NiCuAl2Si2 in I-42d was studied in r2SCAN, where its volumetric mass density equals 4.56 g/cm^3, its signed distance to the hull of all other phases (positive above) equals -1 meV per atom, its atomization energy per atom equals 4.52 eV atom⁻¹ and its Fermi-level density of states equals 0.18 per eV per atom.
Within r2SCAN+rVV10, MgBe2Cl6 in Ccce is found to have a volumetric mass density of 2.19 g/cm^3 and an atomization energy per atom of 3.77 eV atom⁻¹.